First-principles data

1. HfZrRh2Pd2Ag2 (No. 47), 2:2 superlattice: GGA-PBEsol formation energy -0.61 eV atom⁻¹
2. Ba2Ag4Zn2SiGe (No. 25), 1:1 superlattice: PET-OMat-S (machine-learned potential) (remark: doubtful: it relaxed to a cell whose proportions differ from the given one's by over 8%) formation energy -0.20 eV atom⁻¹
3. Hf4Ir3Rh3 (No. 65), 1:1 superlattice: LDA (remark: doubtful: it includes the strain energy of another functional's geometry) formation energy -0.76 eV atom⁻¹
4. La2Se3 (No. 11): PET-OMat-S (machine-learned potential) formation energy -1.99 eV atom⁻¹; vs expt.: La2Se3 (cubic, I-43d): formation enthalpy = -933 kJ/mol (298 K)